[ωB97X-D3(BJ)] gaseous WOF4⁺, doublet, cation of: tetrafluorooxotungsten: W–O separation = 1.839 Å, shortest central atom–ligand distance d(W–F) = 1.786 Å, max. central atom-ligand distance d(W-F) = 1.805 Å, minimum bond angle θ(F–W–F) = 95 degrees, maximum F–W–F valence angle = 162 degrees, θ_min(F–W–O) = 81 degrees